Calculated properties

Formula, Space group, Case, Theory, "d_min(Cu–X) in bulk, X = any neighboring atom, charge state -2 [Å]", "q_Löwdin(Cu), bulk, defect charge -2 [e]"
InP (indium phosphide), F-43m, "Cu_In substitutional defect at a 90° Shockley partial with P core, Burgers vector 1/6⟨112⟩, line along ⟨110⟩, glide plane (111), core structure: glide set, with the double-period reconstruction, one defect per 16.7 Å of line", DFT (r2SCAN), 2.31, 0.76